Calculated properties

Sn2Ge3Se2Te3 (R3m) by SCAN (remark: doubtful: the gap is so narrow that the bands may be inverted) → hole mass (harmonic mean over directions) 0.291 m_e
Hf2ZrSiC4 (P3m1) by r2SCAN → hole mass (harmonic mean over directions) 0.935 m_e
InGa2TeSe2 (Cm), ultrathin sheet, 1 layer thick by r2SCAN+D3(BJ) → hole mass (harmonic mean over directions) 0.253 m_e
MgSiPAs (Cc) by LDA → hole mass (harmonic mean over directions) 0.278 m_e
Ba2AuO2I (R-3m) by PBEsol (remark: doubtful) → hole mass (harmonic mean over directions) 3.994 m_e
InGeS3 (C2/m) by r2SCAN+D3(BJ) (remark: doubtful) → hole mass (harmonic mean over directions) 0.842 m_e
HgIn2PbI4 (C2/m) by PBEsol → hole mass (harmonic mean over directions) 0.299 m_e
Cs2AuMnBr6 (I4/mmm) by PBEsol → hole mass (harmonic mean over directions) 0.256 m_e, shear modulus (Hill average) 7.64 GPa, Young's modulus (Hill average) 19.52 GPa, elastic constant C11 22.55 GPa, elastic constant C12 13.61 GPa, elastic constant C13 5.37 GPa
WMoSSe3 (Pm), sheet, 2 layers by r2SCAN+D3(BJ) → hole mass (harmonic mean over directions) 1.225 m_e
Rb2SnI6 (P21/c) by PBEsol+D3(BJ) (remark: doubtful: it relaxed to a cell whose proportions differ from the given one's by over 8%) → hole mass (harmonic mean over directions) 0.445 m_e
TlSbTeO6 (P312) by r2SCAN → hole mass (harmonic mean over directions) 0.805 m_e
GaAl3AsPSb2 (Cm) by TM → hole mass (harmonic mean over directions) 0.204 m_e, energy of mixing from GaAl3As2Sb2 and GaAl3P2Sb2 in the Cm structure -2.804 meV/atom